Simulation summary

Q: What does r2SCAN+rVV10, from the optical spectrum give for Tl₂BaSe (space group P4/mmm, tetragonal)?
A: The Drude plasma frequency is 4.44 eV.

Task: estimate the r2SCAN, from the optical spectrum result for InMg₂Li₂ (space group R3m, rhombohedral).
Answer: Drude plasma frequency 5.63 eV

Q: What does r2SCAN+rVV10, from the optical spectrum give for HgBa (space group Pm-3m, cubic)?
A: The Drude plasma frequency is 5.13 eV.

Q: What does r2SCAN, from the optical spectrum give for LiTl2Bi (space group Fm-3m)?
A: The Drude plasma frequency is 2.02 eV.

Task: estimate the PBEsol, from the optical spectrum result for PtThP (space group I4₁md, tetragonal) (wavelength: 633, thickness: 10).
Answer: Drude plasma frequency 2.86 eV

Q: What does r2SCAN, from the optical spectrum give for Lu2PdZn (space group Fm-3m)?
A: The Drude plasma frequency is 5.42 eV.

Q: What does PBEsol, from the optical spectrum give for Sr9In5 (space group P4/mmm) (wavelength: 555, thickness: 10)?
A: The Drude plasma frequency is 3.54 eV.

Q: What does PBE, from the optical spectrum give for SnCuZr (space group F-43m, cubic) (wavelength: 633, thickness: 10)?
A: The Drude plasma frequency is 4.19 eV.

Q: What does r2SCAN, from the optical spectrum give for TiPtGa (space group P63/mmc)?
A: The Drude plasma frequency is 3.59 eV.

Q: What does r2SCAN+rVV10, from the optical spectrum give for Tl₂Pd (space group I4/mcm, tetragonal)?
A: The Drude plasma frequency is 5.27 eV.

Q: What does r2SCAN+rVV10, from the optical spectrum give for PbTlTe₂Cl₂ (space group P-1, triclinic)?
A: The Drude plasma frequency is 5.20 eV.

Task: estimate the r2SCAN, from the optical spectrum result for Nb₃KS₆ (space group P6₃22, hexagonal) (wavelength: 555, thickness: 200).
Answer: Drude plasma frequency 2.26 eV

Q: What does r2SCAN, from the optical spectrum give for PdSrSi (space group P2₁3, cubic)?
A: The Drude plasma frequency is 2.56 eV.

Task: estimate the r2SCAN, from the optical spectrum result for YAcSe2 (space group R3m).
Answer: Drude plasma frequency 2.35 eV

Q: What does r2SCAN+rVV10, from the optical spectrum give for TlCsI₃ (space group Cm, monoclinic)?
A: The Drude plasma frequency is 3.09 eV.

Q: What does r2SCAN, from the optical spectrum give for Heusler ScNi2Sn (space group Fm-3m)?
A: The Drude plasma frequency is 4.01 eV.

Task: estimate the r2SCAN, from the optical spectrum result for AgBr₂ (space group C2/m, monoclinic) (wavelength: 700, thickness: 10).
Answer: Drude plasma frequency 3.27 eV

Q: What does r2SCAN+rVV10, from the optical spectrum give for ZnMg₂Te (space group Fm-3m, cubic)?
A: The Drude plasma frequency is 4.73 eV.

Task: estimate the r2SCAN, from the optical spectrum result for AlTi₂C MAX phase (space group P6₃/mmc, hexagonal).
Answer: Drude plasma frequency 3.96 eV

Q: What does r2SCAN, from the optical spectrum give for Nb₁₀Ba₄O₂₅ (space group I-4, tetragonal)?
A: The Drude plasma frequency is 1.64 eV.

Q: What does r2SCAN+rVV10, from the optical spectrum give for Rb₃C₆H₂ (space group R-3m, rhombohedral)?
A: The Drude plasma frequency is 3.30 eV.

Task: estimate the r2SCAN, from the optical spectrum result for KGeTe (space group Cmcm, orthorhombic).
Answer: Drude plasma frequency 2.91 eV

Task: estimate the r2SCAN+rVV10, from the optical spectrum result for NaTa3O7 (space group I-4m2).
Answer: Drude plasma frequency 3.91 eV

Task: estimate the r2SCAN+rVV10, from the optical spectrum result for HfTiNCl2 (space group P3m1).
Answer: Drude plasma frequency 3.78 eV